Calculated properties

Calculations on C$_{15}$H$_7$F$_3$N$_2$OS (P$\bar{1}$) with HSE06 yield a calculated band gap of 3.70 eV.